Calculated properties

Compound & Symmetry & Case & Theory & Remark & ¹⁷O isotropic hyperfine coupling constant [MHz] & Anisotropic ¹⁷O hyperfine coupling constant b (A∥ = a + 2b) [MHz] & e²qQ/h for ¹⁷O [MHz] & net unpaired spin inside the atomic Voronoi polyhedron [electrons] \\
\hline
monoclinic ZrO2 & P21/c & Cl on O's site next to Ta on Zr's site, charge -1, spin 1/2, on the O site with 3 Zr at a mean 2.09 Å, about C1 symmetry, nucleus: O with 3 Zr at 2.12 to 2.18 Å and 1 Ta at 2.19 Å, 2.19 Å from the atom with the most spin & DD-PBE0 on HSE06 geometries & this charge is never the stable one & -2.04 & -5.69 & -0.76 & 0.055 \\